compound  space group  case  method  result
Ge3C  P3m1  -  DFT (PBE)  DOS near EF (about ±0.2 eV) 0.277 states/eV per atom
FeCoPtNi  Pmmm  uniaxial strain ε = -2% along [010]  DFT (PBEsol)  volume per atom 11.9 Å³ per atom
Ga3PAs2  P3m1  ε_biax = +0.75% in the (0001) plane  GFN1-xTB (tight binding)  volume per atom 23.7 Å³ per atom
Au2WS4  P-42m  uniaxial strain ∥ [110]: +3%, transverse dimensions constant  GW (G₀W₀@PBEsol)  calculated bandgap energy 1.42 eV